[GGA-PBE] LaFeAl2O6 (R32, no. 155), with the lattice vectors of LaLuAl2O6: direction-averaged hole mass mh (harmonic mean) = 0.868 mₑ, largest local spin magnetic moment μ_spin = 3.926 μ_B
[CHGNet 0.3.0 (machine-learned potential)] L12 TaCo3 (Pm-3m, no. 221), (110) biaxial strain, ε∥ = +1.5%, ε⊥ = 0: E_strain = 8.543 meV/atom, ⟨σ∥⟩ (tension positive) = 6.778 GPa
[revPBE] HfZr3Si4 (Pm, no. 6), under +3.6% shear between [100] and [010]: density of states within about 0.2 eV of the Fermi energy = 0.256 states/eV per atom
[GGA-PBE] AsBiO4 (Cmcm, no. 63): transverse wave speed cT in a polycrystalline solid = 2.117 km s⁻¹, Debye characteristic temperature from elastic data = 276.9 K